DFT results

With mBEEF, we obtain for La3YSc2O6 in #12 (remark: doubtful: it includes the strain energy of another functional's geometry) a ΔH_mix relative to LaYO2 (R-3m) and LaScO2 (R-3m) of 2.848 meV/atom.